First-principles data

CdZnO2 (Cm), Ga substituting for Cd (site 4 of 4), 1 in 8 by DFT-PBEsol -> substitution energy -1.97 eV
copper indium telluride (I-42d), Lu_In, 1 in 8 by r2SCAN+SOC (remark: doubtful) -> substitution energy -1.61 eV
kotulskite (palladium monotelluride), Zr_Pd, 1 in 16 by DFT-PBEsol -> substitution energy -0.60 eV
HfPt2S2Se4 (P3m1), Cl_S (next to 3 Hf), 1 in 8 by DFT (r2SCAN) (remark: doubtful: it includes the strain energy of another functional's geometry) -> substitution energy 0.17 eV
Pt2AuZn7 (P3m1), Al_Pt (8-fold site), 1 in 6 by DFT-PBEsol -> substitution energy 1.43 eV
ZrTi2MoN2 (P2/m), O_N (next to 4 Ti and 2 Zr), 1 in 8 by DFT-PBEsol -> substitution energy -1.49 eV
Ba3SrPt (R-3m), Ca_Sr, 1 in 7 by SevenNet-l3i5 (machine-learned potential) -> substitution energy 0.02 eV
SrSn2Te3 (C2/m), Sb substituting for Te (site 1 of 2), 1 in 15 by r2SCAN-L (remark: doubtful: it includes the strain energy of another functional's geometry) -> substitution energy 1.28 eV
B1 cadmium sulfide, Gd_Cd, 1 in 16 by DFT (r2SCAN) (remark: doubtful) -> substitution energy -3.46 eV
Sc3InAl3N7 (Cm), Zr_Sc (site 3 of 3), 1 in 9 by hybrid DFT (HSE06) (remark: doubtful: it includes the strain energy of another functional's geometry) -> substitution energy 1.60 eV
Sr2Zn7Al (C222), Ca_Sr, 1 in 6 by hybrid DFT (HSE06) -> substitution energy 0.03 eV
romarchite (tin monoxide), Cd_Sn, 1 in 16 by rev-vdW-DF2 -> substitution energy 1.06 eV
Co2Pd3Ni3 (Cm), Pt_Pd (next to 2 Co, 5 Ni and 5 Pd), 1 in 9 by vdW-DF2 (remark: doubtful: it includes the strain energy of another functional's geometry) -> substitution energy -0.20 eV
V2AlC MAX phase (P63/mmc), Bi substituting for V, 1 in 16 by vdW-DF (remark: doubtful: it includes the strain energy of another functional's geometry) -> substitution energy 6.38 eV
Rb2MgZn2Se4 (C2/m), Ca_Mg, 1 in 4 by DFT (r2SCAN) -> substitution energy -1.67 eV
TaWMo2Se8 (Cm), Nb_Mo (site 1 of 2), 1 in 4 by DFT (LDA) (remark: doubtful: it includes the strain energy of another functional's geometry) -> substitution energy -0.61 eV
SrYCuSeTe2 (Cmcm), Ni_Cu, 1 in 6 by DFT-PBEsol (remark: doubtful) -> substitution energy 0.49 eV
HfZrCN (P3m1), Ta_Hf (next to 6 C), 1 in 8 by DFT-PBEsol -> substitution energy 0.17 eV
zinc aluminate spinel (Fd-3m), As_Al, 1 in 16 by hybrid DFT (HSE06) (remark: doubtful: it includes the strain energy of another functional's geometry) -> substitution energy 7.34 eV
Si8C7Ge (Pmm2), B_C (site 2 of 5), 1 in 14 by r2SCAN-L (remark: doubtful: it includes the strain energy of another functional's geometry) -> substitution energy 0.14 eV
magnesium tetraboride (Pnma), Cu_Mg, 1 in 8 by DFT (r2SCAN) -> substitution energy 1.94 eV
Ba2AuTe2F2 (P-4m2), I_Te, 1 in 8 by optB88-vdW (remark: doubtful: it includes the strain energy of another functional's geometry) -> substitution energy -1.49 eV
Hg3Zn4Te7 (P1), Ga_Zn (site 2 of 4), 1 in 8 by DFT-PBEsol (remark: doubtful) -> substitution energy 0.76 eV
TiPt12Sn3 (P4/mmm), In_Sn (site 1 of 2), 1 in 6 by BEEF-vdW (remark: doubtful: it includes the strain energy of another functional's geometry) -> substitution energy -0.15 eV
SrYCuS3 (Cmcm), Cd_Y, 1 in 6 by DFT-PBEsol -> substitution energy 5.24 eV
diamond (carbon), Sb_C, 1 in 32 by r2SCAN+rVV10 (remark: doubtful: it includes the strain energy of another functional's geometry) -> substitution energy 14.86 eV
HfFeCoGa (F-43m), Sn substituting for Ga, 1 in 8 by DFT-PBEsol -> substitution energy 0.56 eV
Cr5MnRh6 (Cmmm), Cu_Cr (site 3 of 3), 1 in 15 by MACE-MPA-0 (machine-learned potential) (remark: not the ground state) -> substitution energy 0.08 eV
WMoAl10 (P312), Sn substituting for Al (site 1 of 5), 1 in 30 by GAM -> substitution energy 1.16 eV
La2PdAs2 (P63/mmc), Pt substituting for Pd, 1 in 6 by DFT-PBEsol -> substitution energy -0.10 eV
MgNi2Cu3 (C2/m), Co substituting for Cu, 1 in 18 by DFT-PBEsol -> substitution energy 0.55 eV
BaAu2GaGe (Cmme), In_Ga, 1 in 6 by r2SCAN+SOC (remark: doubtful: it includes the strain energy of another functional's geometry) -> substitution energy 0.02 eV